DFT results

BaAlP2O8 (space group P-3m1, #164) | DFT-HSE06 | N(E) within ~0.4 eV of E_F 0.433 states/eV per atom
NbV3Mo2Si2 (space group Pmm2) | DFT-r2SCAN | N(E) within ~0.4 eV of E_F 0.724 states/eV per atom | VRH shear modulus G 122.3 GPa | Young's modulus (Voigt–Reuss–Hill average) 310.1 GPa | ΔE_mix vs. P42/mmc V2MoSi and P42/mmc Nb2MoSi 19.19 meV atom⁻¹ | Hill-averaged Poisson ratio 0.268 | polycrystalline longitudinal sound velocity 7.266 km/s
ordered In0.8Ga0.2As0.2Sb0.8 (space group R3m, #160), point defect V(Sb)^0 (site 2 of 4), supercell of 30 atoms | DFT-PBEsol | N(E) within ~0.4 eV of E_F 0.148 states/eV per atom
RhPt2B (space group Pmmn) | DFT-PBEsol | N(E) within ~0.4 eV of E_F 0.702 states/eV per atom